Task: estimate the HSE06 result for the (010) surface of Cd3S2Te (space group Fdd2) (19.2 Å film).
Answer: E$_{surf}$ 0.28 J/m²

Q: What does PET-OMat-S (machine-learned potential) give for the (11$\bar{2}$0) face of rhombohedral vanadium trioxide (7.2 Å film)?
A: The E$_{surf}$ is 1.40 J/m².